ZrAuAg2 in I-4m2, #119
functional: EAM (force field)
remark: doubtful: it relaxed to a cell whose proportions differ from the given one's by over 8%; without LO-TO splitting
highest Γ-point phonon frequency: 187 cm^-1

AgCuZnAl in P4mm
functional: PET-OMat-S (machine-learned potential)
remark: doubtful: it relaxed to a cell whose proportions differ from the given one's by over 8%
E_form: -0.10 eV/atom